DFT results

* low-density amorphous InGaZnO4 (5.53 g/cm³), In atom (bonded to 4 O and 1 H; to 4 O without the defect; 1.85 Å from the defect) at interstitial H (charge -1; as H on metal; nearest metals Zn at 1.7 Å, In at 1.9 Å, Ga at 3.1 Å, Ga at 3.4 Å and Zn at 3.4 Å): HSE06 on r2SCAN geometries (remark: such values missed their lab check, which had only other elements; a learned potential made the glass; usually not the lowest form at this charge) ¹¹⁵In quadrupolar coupling constant C_Q 140 MHz
* In2O3 in the amorphous phase, In atom (bonded to 6 O at 2.05 to 2.31 Å), defect-free, melt-quenched sample 4: r2SCAN with semicore states (remark: such values missed their lab check, which had only other elements; a learned potential made the glass) ¹¹⁵In quadrupolar coupling constant C_Q -168 MHz